According to detailed balance with unit sticking on rev-vdW-DF2, adsorbed CH3F on the Si-terminated (011) facet of IrSi (axes chosen so that b < a < c) (remark: this method missed its lab check on binding energies) has a log10 k_des (s⁻¹) at 200 °C of 11.6, a log10 k_des (s⁻¹) at 300 °C of 12.0 and a log10 k_des (s⁻¹) at 400 °C of 12.3.